{"compound": "a-SiO2 (4.1 OH/nm²)", "system": "etch step (*O)Si(OH)3 + H2O(g) → *OH + Si(OH)4(g) (H2O breaking the last Si-O back bond; once the site has reacted with 2 H2O), scission of the 1.63 Å bond at the Si with starting Si-O bonds of 1.62, 1.63, 1.63 and 1.63 Å, in-plane cell area 1.45 nm²", "method": "r2SCAN+rVV10", "remark": "one patch of a glass that a learned potential made; one site of one small amorphous model; the surface is metastable, as it has a lower form", "calculated thin-slab bandgap (before the etch step, surface states included) [eV]": 6.25, "calculated E_g of the thin slab at the TS, surface states included [eV]": 6.08, "calculated thin-slab band gap including surface states after the reaction step and removal of any gaseous product [eV]": 6.23}
{"compound": "dimerized Si(100)-(2×1) with one NH2 at the same end of every dimer in the row and one H at the opposite end", "system": "etch step (*Si)2(*SiH)Si(NH2) + HBr(g) → (*Si)2SiBr(NH2) + *SiH2 (HBr breaking the Si-Si dimer bond), 1.18 nm² supercell", "method": "HSE06-D3(BJ)//r2SCAN+rVV10", "remark": "its k-points omit Γ, so the gap may be too wide", "calculated thin-slab bandgap (before the etch step, surface states included) [eV]": 1.96, "highest occupied level of the slab relative to the vacuum level before reaction [eV]": -4.84, "E_LUMO (slab, before reaction, vs. vacuum) [eV]": -2.87, "calculated E_g of the thin slab at the TS, surface states included [eV]": 2.04, "calculated electronic band gap of the product-adsorbed thin slab, with surface states included [eV]": 2.06}